First-principles data

compound  case  method  remark  energy change on moving the solute from a substitutional site in bulk Cu to the most stable segregation site [eV]
Si at the Cu(001)/TiN(001) coincidence interface  one solute atom per 0.83 nm², matched at 13:9 surface cells, rotated by 33.7°, TiN strained by 1.5% and 1.5%  DFT (r2SCAN)  not checked against measurements; an idealized interface, with no sites tried inside the TiN  -0.34
Zn impurity in the Σ27 (115)/[1-10] symmetrical tilt grain boundary of fcc Cu  one solute atom per 1.00 nm²  RPBE  the same calculation in r2SCAN missed its lab check  -0.09
Ag at the Cu/α-Al2O3 coincidence phase boundary, (111) plane of Cu against the O-terminated (0001) plane of α-Al2O3  one solute atom per 0.72 nm², matched at 13:4 surface cells, rotated by 13.9°, Al2O3 strained by -4.2% and -4.2%  DFT (PBEsol)  not checked against measurements; an idealized interface, with no sites tried inside the Al2O3  -0.10
Mg at the coincidence interface of Cu(111) with Ta-terminated rock-salt TaN(111)  one solute atom per 0.72 nm², matched at 13:9 surface cells, rotated by 13.9°, TaN strained by -2.3% and -2.3%  DFT (PBEsol)  not checked against measurements; an idealized interface, with no sites tried inside the TaN; the partner has distorted  -0.14
Co at the coincidence interface of Cu(111) with Mo(110)  one solute atom per 1.11 nm², matched at 10:8 surface cells, rotated by 5.3°, Mo strained by 0.3% and -1.7%  RPBE  not checked against measurements; an idealized interface, with no sites tried inside the Mo  -0.34
V at the coincidence-site-lattice interface Cu(111)/bcc Ta(110)  one solute atom per 0.78 nm², matched at 14:10 surface cells, rotated by 10.2°, Ta strained by 3.1% and -2.7%  DFT (r2SCAN)  not checked against measurements; an idealized interface, with no sites tried inside the Ta  -0.48